First-principles data

## Ga6NiEu (P4/mmm)
optPBE-vdW results
remark: doubtful
spin polarisation near the Fermi level: 32.36 %

## HgEu (Pm-3m), started as Pnma
mBEEF results
spin polarisation near the Fermi level: 68.47 %
largest spin moment on one atom: 6.732 μB